r²SCAN+rVV10 predicts that trigonal La2O2Se (space group P-3m1) (partner: Ag(001), face: (1 1 0)) has a work of adhesion to Ag(001) by r2SCAN+rVV10 of 0.91 J/m².
r²SCAN+rVV10 predicts that Sr3Al2P4 (space group C2/c) has a work of adhesion to Ag(001) by r2SCAN+rVV10 of 1.03 J/m², an energy of the interface with Ag(001) by r2SCAN+rVV10 of 0.93 J/m² and a wetting ratio with Ag(001) by r2SCAN+rVV10 of 0.41.
r²SCAN+rVV10 gives rhombohedral Sr3As2O8 (space group R-3m) a work of adhesion to Ag(001) by r2SCAN+rVV10 of 0.52 J/m², an energy of the interface with Ag(001) by r2SCAN+rVV10 of 1.62 J/m² and a wetting ratio with Ag(001) by r2SCAN+rVV10 of 0.20.
r²SCAN+rVV10 predicts that Na2SeO3 (space group P21/c) has a work of adhesion to Ag(001) by r2SCAN+rVV10 of 0.47 J/m².
r²SCAN+rVV10 predicts that trigonal Cd3Te2S (space group P3m1) has a work of adhesion to Ag(001) by r2SCAN+rVV10 of 0.86 J/m², an energy of the interface with Ag(001) by r2SCAN+rVV10 of 0.76 J/m² and a wetting ratio with Ag(001) by r2SCAN+rVV10 of 0.34.
r²SCAN+rVV10 predicts that sanmartinite (WZnO4) has a work of adhesion to Ag(001) by r2SCAN+rVV10 of 0.68 J/m².
r²SCAN+rVV10 predicts that Zn2GeS4 (space group I-4) (partner: Ag(001)) has a work of adhesion to Ag(001) by r2SCAN+rVV10 of 0.97 J/m², a wetting ratio with Ag(001) by r2SCAN+rVV10 of 0.38 and an energy of the interface with Ag(001) by r2SCAN+rVV10 of 1.05 J/m².